First-principles data

VMo2TaC4 (space group R3m) by PET-OMAD-S (machine-learned potential) → mean atomic volume 10.0 Å3/atom